DFT results

Within DD-PBE0 on HSE06 geometries, a complex of indium at a substitutional site and aluminum at a substitutional site in silicon (charge -1, spin 1/2, about C3v symmetry, nucleus: Si with 4 Si at 2.35 to 2.36 Å, 3.68 Å from the atom with the most spin, mean of 3 alike) (remark: the isotropic part lacks core polarization) is found to have a ²⁹Si Fermi contact term of -19.1 MHz and an anisotropic ²⁹Si hyperfine constant b (A∥ = a + 2b) of -3.54 MHz.